Compound	Space group	Case	Functional	Remark	Result
InScSr	-	(100)-oriented slab, roughly 7 angstroms thick, using the ordered phase's crystallographic axes, outermost indium atoms replaced by tin	DFT (PBEsol)	-	mean nearest-neighbour (NN) spacing 3.034 Å; thickness between the outermost atoms 4.802 Å; distance from a substituted site to the nearest host atom in the film 2.855 Å
Pd<sub>2</sub>ZrLa	-	(110)-oriented slab, roughly 7 angstroms thick, using the ordered phase's crystallographic axes, outermost lanthanum atoms replaced by lutetium	DFT (PBEsol)	-	mean nearest-neighbour (NN) spacing 2.804 Å; thickness between the outermost atoms 4.877 Å; distance from a substituted site to the nearest host atom in the film 3.161 Å
InAg<sub>8</sub>(001) surface	I4/mmm	film thickness 8.3 Å	r2SCAN meta-GGA	-	mean nearest-neighbour (NN) spacing 2.871 Å; distance between the top and bottom atomic planes of the slab 6.739 Å; shortest interatomic distance 2.859 Å
Zn<sub>2</sub>LaAs<sub>2</sub>	-	(10-11)-oriented slab, roughly 10 angstroms thick, using the ordered phase's crystallographic axes, outermost zinc atoms replaced by gallium	DFT (PBEsol)	-	mean nearest-neighbour (NN) spacing 2.645 Å; thickness between the outermost atoms 9.316 Å; distance from a substituted site to the nearest host atom in the film 2.754 Å
PdPt<sub>2</sub>Fe<sub>3</sub>	-	(101)-oriented slab, film thickness ca. 10 Å, Miller indices {301} in the underlying tetragonal lattice, Ag substitution at the outermost Pt positions	DFT (PBEsol)	-	mean nearest-neighbour (NN) spacing 2.539 Å; thickness between the outermost atoms 9.659 Å; distance from a substituted site to the nearest host atom in the film 2.719 Å
NbZnGa	P4/nmm	(100) surface, 5.5 Å film	r2SCAN meta-GGA	-	mean nearest-neighbour (NN) spacing 2.568 Å; distance between the top and bottom atomic planes of the slab 4.368 Å; shortest interatomic distance 2.469 Å
Pt<sub>2</sub>RhRu<sub>3</sub>(11-20) surface	P3m1	film thickness 4.1 Å	r2SCAN meta-GGA	-	mean nearest-neighbour (NN) spacing 2.479 Å; distance between the top and bottom atomic planes of the slab 2.722 Å; shortest interatomic distance 2.362 Å
MoW<sub>4</sub>Nb(010) surface	Amm2	film thickness 6.3 Å	r2SCAN meta-GGA	-	mean nearest-neighbour (NN) spacing 2.530 Å; distance between the top and bottom atomic planes of the slab 4.762 Å; shortest interatomic distance 2.434 Å
RbSrCl3(0 0 1)	No. 62	3.8 Å slab	r2SCAN meta-GGA	-	mean nearest-neighbour (NN) spacing 2.862 Å; distance between the top and bottom atomic planes of the slab 2.123 Å; shortest interatomic distance 2.751 Å
V<sub>3</sub>CaO<sub>8</sub>(110) surface	C2/m	film thickness 14.0 Å	r2SCAN meta-GGA	-	mean nearest-neighbour (NN) spacing 1.740 Å; distance between the top and bottom atomic planes of the slab 12.09 Å; shortest interatomic distance 1.598 Å
SnCd<sub>2</sub>Br<sub>6</sub>	C2/m	ultrathin sheet, 2L	HSE06+D3	-	mean nearest-neighbour (NN) spacing 2.814 Å; thickness between the outermost atoms 9.853 Å; avg. interlayer spacing 6.533 Å
GaNb(101) surface	I4<sub>1</sub>/amd	film thickness 10.7 Å	r2SCAN meta-GGA	-	mean nearest-neighbour (NN) spacing 2.538 Å; distance between the top and bottom atomic planes of the slab 9.784 Å; shortest interatomic distance 2.386 Å
ordered In<sub>0.875</sub>Ga<sub>0.125</sub>Se	Cm	ultrathin sheet, 2L	r2SCAN+D3(BJ)	-	mean nearest-neighbour (NN) spacing 2.594 Å; thickness between the outermost atoms 13.85 Å; avg. interlayer spacing 8.410 Å
SnTi<sub>6</sub>Sb<sub>2</sub>	-	(10-10)-oriented slab, roughly 12 angstroms thick, using the ordered phase's crystallographic axes, outermost titanium atoms replaced by hafnium	DFT (PBEsol)	-	mean nearest-neighbour (NN) spacing 2.741 Å; thickness between the outermost atoms 10.90 Å; distance from a substituted site to the nearest host atom in the film 2.904 Å
Sc3GaO	P63/mmc	(10-10) surface, 5.3 Å film	r2SCAN meta-GGA	-	mean nearest-neighbour (NN) spacing 2.350 Å; distance between the top and bottom atomic planes of the slab 3.591 Å; shortest interatomic distance 2.202 Å
Ba8Ca	I4/mmm	(100) surface, 6.4 Å film	r2SCAN meta-GGA	-	mean nearest-neighbour (NN) spacing 4.247 Å; distance between the top and bottom atomic planes of the slab 4.326 Å; shortest interatomic distance 4.111 Å
Ni<sub>3</sub>Y<sub>2</sub>(110) surface	Cmce	film thickness 8.8 Å	r2SCAN meta-GGA	-	mean nearest-neighbour (NN) spacing 2.482 Å; distance between the top and bottom atomic planes of the slab 8.064 Å; shortest interatomic distance 2.306 Å
Ni<sub>5</sub>Mn	-	(10-10)-oriented slab, ~7 Å thick ({11-20} of the parent hexagonal lattice), outermost Ni replaced by Pt	DFT (PBEsol)	-	mean nearest-neighbour (NN) spacing 2.443 Å; thickness between the outermost atoms 6.680 Å; distance from a substituted site to the nearest host atom in the film 2.486 Å
chalcopyrite CuBSe2	I-42d	(110) surface, 9.3 Å film	HSE06 hybrid DFT	-	mean nearest-neighbour (NN) spacing 2.111 Å; distance between the top and bottom atomic planes of the slab 8.644 Å; shortest interatomic distance 1.919 Å
MgLa2Al	Fm-3m	(110) surface, 5.4 Å film	r2SCAN meta-GGA	-	mean nearest-neighbour (NN) spacing 3.262 Å; distance between the top and bottom atomic planes of the slab 3.257 Å; shortest interatomic distance 3.233 Å
Hf2Ti2Se5Te3	Pm	sheet, 2 layers	r2SCAN+D3(BJ)	-	mean nearest-neighbour (NN) spacing 2.634 Å; thickness between the outermost atoms 10.10 Å; avg. interlayer spacing 6.468 Å
CuHfSc(110) surface	I4mm	film thickness 8.9 Å	r2SCAN meta-GGA	-	mean nearest-neighbour (NN) spacing 2.672 Å; distance between the top and bottom atomic planes of the slab 6.755 Å; shortest interatomic distance 2.582 Å
ordered LaIn<sub>0.25</sub>Ga<sub>0.75</sub>(11-20) surface	R-3m	film thickness 10.6 Å	r2SCAN meta-GGA	-	mean nearest-neighbour (NN) spacing 3.197 Å; shortest interatomic distance 3.114 Å
Nb<sub>2</sub>Ta<sub>2</sub>Hf	-	(0001)-oriented slab, roughly 10 angstroms thick, using the ordered phase's crystallographic axes, outermost tantalum atoms replaced by molybdenum	DFT (PBEsol)	-	mean nearest-neighbour (NN) spacing 2.652 Å; thickness between the outermost atoms 7.605 Å; distance from a substituted site to the nearest host atom in the film 2.445 Å
NiCo<sub>2</sub>(100) surface	I4/mmm	film thickness 4.9 Å	r2SCAN meta-GGA	-	mean nearest-neighbour (NN) spacing 2.340 Å; distance between the top and bottom atomic planes of the slab 3.542 Å; shortest interatomic distance 2.309 Å
Nb<sub>3</sub>Ta<sub>4</sub>(0001) surface	R-3m	film thickness 6.6 Å	r2SCAN meta-GGA	-	mean nearest-neighbour (NN) spacing 2.671 Å; distance between the top and bottom atomic planes of the slab 4.994 Å; shortest interatomic distance 2.497 Å
Ni<sub>3</sub>PtCr(010) surface	C2/m	film thickness 7.2 Å	r2SCAN meta-GGA	-	mean nearest-neighbour (NN) spacing 2.352 Å; distance between the top and bottom atomic planes of the slab 5.404 Å; shortest interatomic distance 1.782 Å
Al<sub>2</sub>In<sub>3</sub>N<sub>2</sub>P<sub>3</sub>(11-20) surface	R3m	film thickness 5.7 Å	r2SCAN meta-GGA	-	mean nearest-neighbour (NN) spacing 2.177 Å; distance between the top and bottom atomic planes of the slab 4.764 Å; shortest interatomic distance 1.789 Å
RaAg2SnSe4	I222	(010) surface, 11.3 Å film	HSE06 hybrid DFT	-	mean nearest-neighbour (NN) spacing 2.649 Å; distance between the top and bottom atomic planes of the slab 10.88 Å; shortest interatomic distance 2.526 Å
Ti6N5	C2/m	(110) surface, 8.5 Å film	r2SCAN meta-GGA	-	mean nearest-neighbour (NN) spacing 1.990 Å; distance between the top and bottom atomic planes of the slab 7.550 Å; shortest interatomic distance 1.912 Å
Mg2Sc3Ni2	-	(110) film, about 11 Å thick (on the ordered crystal's own axes), with In for the outermost Mg	DFT (PBEsol)	-	mean nearest-neighbour (NN) spacing 2.618 Å; thickness between the outermost atoms 9.618 Å; distance from a substituted site to the nearest host atom in the film 2.685 Å
PtCo(10-10) surface	P-3m1	film thickness 4.6 Å	DFT (PBEsol)	doubtful: the cells may differ in a second way, such as a distortion that only some of them made, so their differences needn't come from the stated change	mean nearest-neighbour (NN) spacing 2.440 Å; distance between the top and bottom atomic planes of the slab 2.403 Å; shortest interatomic distance 2.364 Å